1. Ga3AlN4 (#215), (001) plane strained biaxially by +1%: PET-OMat-S (machine-learned potential) energy relative to the unstrained cell 1.840 meV/atom, mean in-plane stress, positive in tension 2.565 GPa
2. FeCoPt2 (#65), +1.5% shear, axes [001] and [010]: EAM (force field) energy relative to the unstrained cell 0.837 meV/atom, shear stress 1.393 GPa
3. ZrWAl6 (#12), (001) plane strained biaxially by +2%: SevenNet-l3i5 (machine-learned potential) energy relative to the unstrained cell 4.766 meV/atom, mean in-plane stress, positive in tension 2.344 GPa
4. Pt2Si3 (#194), (0001) plane strained biaxially by -0.75%: MACE-MPA-0 (machine-learned potential) energy relative to the unstrained cell 1.550 meV/atom, mean in-plane stress, positive in tension -2.084 GPa